{"formula": "hBN with substitutional C at the B(0,0), B(0,1), B(1,1), B(1,2), N(0,0), N(0,1), N(1,1) and N(1,2) sites under (+1, +1)% strain", "xc": "r²SCAN ΔSCF energy and orbital transition dipole, with a fixed refractive index", "radiative lifetime [ns]": 3.56}